DFT results

| formula | symmetry | system | method | single-atom hydrogen binding energy in the host [eV] | effective volume of one added hydrogen atom [Å³] | Δμ_tot of the cell upon incorporation of a single H atom [μ_B] |
|---|---|---|---|---|---|---|
| Rh18Zn10AlB8 | P4/mbm | interstitial H | r2SCAN meta-GGA | -0.37 | 2.5 | 0.00 |
| Pt₅Cu₂Sn | Pbam | Hᵢ | r2SCAN meta-GGA | -0.34 | 4.2 | 0.00 |
| orthorhombic SrHfO₃ | Pnma | Hᵢ | r2SCAN meta-GGA | -2.93 | 3.1 | 1 |
| Pd3Al2 | Pnma | interstitial H | r2SCAN meta-GGA | -0.74 | 3.7 | 0.00 |
| Pd₂PtBi | Pmma | Hᵢ | r2SCAN meta-GGA | -0.07 | 5.4 | 0.00 |
| Zr2CoCuSn2 | P3m1 | interstitial H | r2SCAN meta-GGA | -0.24 | 0.4 | 0.95 |
| V₁₂Al₃C₈ | P6₃/mcm | Hᵢ | r2SCAN meta-GGA | 0.26 | 0.1 | 0.00 |
| TiRh₁₈Zn₁₀B₈ | P4/mbm | Hᵢ | r2SCAN meta-GGA | -0.25 | 4.1 | 0.00 |
| alpha-Ca | - | Hᵢ | r2SCAN meta-GGA | 0.80 | 1.4 | 0.00 |
| NiBe₄Al | F4̄3m | Hᵢ | r2SCAN meta-GGA | -1.44 | 4.3 | 0.00 |
| GaTi₃N₂ | P6₃/mmc | Hᵢ | OFR2 | -0.19 | 0.2 | 0.00 |
| HgCdTe₂ | R3m | Hᵢ | r²SCAN+rVV10 | -1.60 | 9.9 | 0.00 |